DFT results

Sc2FeCo3, (10-10) thin film, thickness ≈ 8 Å, indices referred to the ordered cell, Zr substituted for the outermost Sc by DFT (PBEsol) -> net magnetic moment 0.7 μB/atom
V2HfMoO8 (Cmm2) by DFT (PBEsol) -> net magnetic moment 0.2 μB/atom
iron monoboride (FeB) (#62) by DFT-LDA -> net magnetic moment 0.6 μB/atom; vs lab value: saturation moment per atom 0.56 μB (FeB type, bulk magnetic measurements)
NiI3 (#148), atomically thin sheet, 2 ML by rVV10 -> net magnetic moment 0.2 μB/atom